Formula; Symmetry; Case; Theory; Eg (HSE06, α = 50%) [eV]
LiPbH3; Pm-3m; share: 50; HSE06 with 50% exact exchange; 0.50